Computed values

The reaction O-GaEt2* + O3 → O-GaEt(CH2CH2-OOOH)* (oxidant's insertion; following O-H* + GaEt3 → O-GaEt2* + C2H6; the grafted Ga is bonded to one O and one OH of the surface) on OH-terminated α-cristobalite SiO2(101), 4.9 single SiOH/nm² (A = 1.63 nm² per surface cell) was studied in ωB97M-V//r²SCAN+rVV10 (remark: not checked against measurements; a higher saddle may lie on the way; a lower path may exist; an electron probably moves on adsorption; one determinant describes ozone poorly; the surface has already gained unpaired spins), where its activation barrier (from the adsorbed state) equals 1.14 eV.
Within rev-vdW-DF2//r²SCAN+rVV10, the etch step (*Ge)SiCl3 + H2O(g) → *GeH + SiCl3(OH)(g) (H2O breaking the last Si-Ge back bond) on H-terminated Ge(111) (one H per surface Ge atom) (simulation cell of 1.25 nm²) (remark: r2SCAN+rVV10 missed its lab check on barriers) is found to have an activation barrier (from the adsorbed state) of 1.51 eV, a transition-state energy (relative to the separated reactants) of 1.33 eV, a reverse barrier (from the adsorbed products) of 1.94 eV and an overall barrier (largest rise from any state to a later one, desorption included) of 1.51 eV.
The etch step (*Ge)2(*GeCl)SiCl + Cl(g) → (*Ge)(*GeCl)SiCl2 + *Ge• (Cl• breaking the Si-Ge back bond, from the Si side; Ge in place of three of the site's Si neighbours) on Si(100)-(2×1), with one Cl on each dimer atom (1.18 nm² cell) was studied in HSE06-D3(BJ)//r²SCAN+rVV10 (remark: this method missed its lab check on barriers; a structure isn't fully relaxed; its electronic state is in doubt; semilocal DFT tends to lower or remove radicals' barriers; the saddle covers only part of the step; the saddle may be that of another motion), where its activation barrier (from an intermediate) equals 0.50 eV.